{"compound": "NiCo4Fe5", "space_group": "P4/mmm, No. 123", "method": "EAM (force field)", "elastic constant C44 [GPa]": 123.7, "Poisson's ratio (Hill average)": 0.339, "longitudinal speed of sound in a polycrystal [km/s]": 5.558, "transverse speed of sound in a polycrystal [km/s]": 2.740, "elastic Debye temperature [K]": 406.9}
{"compound": "GaIn2Mg3Sr3", "space_group": "P-62m, No. 189", "method": "HSE06", "elastic constant C44 [GPa]": 35.70, "Poisson's ratio (Hill average)": 0.266, "longitudinal speed of sound in a polycrystal [km/s]": 3.789, "transverse speed of sound in a polycrystal [km/s]": 2.140, "elastic Debye temperature [K]": 228.2}
{"compound": "Cd4BeTe5", "space_group": "I-4, No. 82", "method": "PET-MAD-S 1.6 (machine-learned potential)", "elastic constant C44 [GPa]": 22.35, "Poisson's ratio (Hill average)": 0.326, "longitudinal speed of sound in a polycrystal [km/s]": 3.333, "transverse speed of sound in a polycrystal [km/s]": 1.695, "elastic Debye temperature [K]": 177.9}
{"compound": "InCo2Nb2", "space_group": "P4/mbm, No. 127", "method": "SevenNet-0 (machine-learned potential)", "elastic constant C44 [GPa]": 35.38, "Poisson's ratio (Hill average)": 0.406, "longitudinal speed of sound in a polycrystal [km/s]": 4.828, "transverse speed of sound in a polycrystal [km/s]": 1.924, "elastic Debye temperature [K]": 260.3}
{"compound": "Ag2FeSe2O6", "space_group": "R-3m", "method": "r2SCAN", "remark": "not the ground state", "elastic constant C44 [GPa]": -20.83, "largest spin moment on one atom [μB]": 3.578}
{"compound": "Ti3Si", "space_group": "Fm-3m, No. 225", "method": "HSEsol", "elastic constant C44 [GPa]": 88.92, "largest spin moment on one atom [μB]": 1.420, "Poisson's ratio (Hill average)": 0.313, "longitudinal speed of sound in a polycrystal [km/s]": 7.017, "transverse speed of sound in a polycrystal [km/s]": 3.662, "elastic Debye temperature [K]": 494.4}
{"compound": "MnTiHfSr3O9", "space_group": "P3m1, No. 156", "method": "MACE-MPA-0 (machine-learned potential)", "elastic constant C44 [GPa]": 91.80, "Poisson's ratio (Hill average)": 0.247, "longitudinal speed of sound in a polycrystal [km/s]": 6.683, "transverse speed of sound in a polycrystal [km/s]": 3.874, "elastic Debye temperature [K]": 550.2}
{"compound": "Pd2HfMg", "space_group": "Fm-3m, No. 225", "method": "LDA", "elastic constant C44 [GPa]": 61.79, "Poisson's ratio (Hill average)": 0.369, "longitudinal speed of sound in a polycrystal [km/s]": 4.476, "transverse speed of sound in a polycrystal [km/s]": 2.039, "elastic Debye temperature [K]": 270.4}
{"compound": "NiPtRu4", "space_group": "P3m1, No. 156", "method": "PET-OMat-S (machine-learned potential)", "elastic constant C44 [GPa]": 95.47, "Poisson's ratio (Hill average)": 0.305, "longitudinal speed of sound in a polycrystal [km/s]": 5.664, "transverse speed of sound in a polycrystal [km/s]": 3.002, "elastic Debye temperature [K]": 417.5}
{"compound": "Rh2MoTaTi2", "space_group": "P4mm, No. 99", "system": "at the lattice parameters of Ti2TaMoCu2", "method": "PET-OMat-S (machine-learned potential)", "elastic constant C44 [GPa]": 50.15, "Poisson's ratio (Hill average)": 0.393, "longitudinal speed of sound in a polycrystal [km/s]": 5.054, "transverse speed of sound in a polycrystal [km/s]": 2.124, "elastic Debye temperature [K]": 288.8}
{"compound": "NiAs-type scandium monotelluride", "method": "PET-OMat-S (machine-learned potential)", "elastic constant C44 [GPa]": 56.87, "Poisson's ratio (Hill average)": 0.290, "longitudinal speed of sound in a polycrystal [km/s]": 4.397, "transverse speed of sound in a polycrystal [km/s]": 2.391, "elastic Debye temperature [K]": 268.1}
{"compound": "InPt2La2", "space_group": "P4/mbm, No. 127", "method": "PBEsol", "elastic constant C44 [GPa]": 42.21, "Poisson's ratio (Hill average)": 0.341, "longitudinal speed of sound in a polycrystal [km/s]": 3.555, "transverse speed of sound in a polycrystal [km/s]": 1.747, "elastic Debye temperature [K]": 202.9}